Simulation summary

scalar-relativistic CCSD(T) predicts that a two-atom system of uncharged O and W in free space (lowest state found, E(AB) − E(A) − E(B)) (remark: not checked against measurements) has an interaction energy (0.6 Å apart) of 469.6 eV and an interaction energy (0.7 Å apart) of 259.1 eV. r2SCAN-D4//ωB97X-D3(BJ) predicts that the gas-phase dissociative electron attachment e⁻ + IrH2F2 → IrHF2 + H⁻ (remark: not checked against measurements) has a thermochemical threshold energy at 0 K of 1.87 eV. DD-PBE0 on HSE06 geometries gives the point defect Tiᵢ in 4H-carborundum (space group P6₃mc, no. 186) (4H polytype, charge +3, spin 1/2, about Cs symmetry, nucleus: Si with 4 C at 1.77 to 2.13 Å and 1 Ti at 2.23 Å, 2.23 Å from the atom with the most spin) (remark: the isotropic part lacks core polarization) an isotropic ²⁹Si hyperfine coupling a of -2.49 MHz and an axial ²⁹Si hyperfine coupling b (A∥ = a + 2b) of -4.53 MHz. scalar-relativistic MP2 gives a two-atom system of uncharged C and Mg in free space (lowest state found, E(AB) − E(A) − E(B)) (remark: not checked against measurements) an interaction energy (0.3 Å apart) of 808.4 eV, an interaction energy (0.35 Å apart) of 570.9 eV, an interaction energy (0.4 Å apart) of 409.0 eV, an interaction energy (0.45 Å apart) of 297.5 eV, an interaction energy (0.5 Å apart) of 219.5 eV and an interaction energy (0.6 Å apart) of 125.6 eV.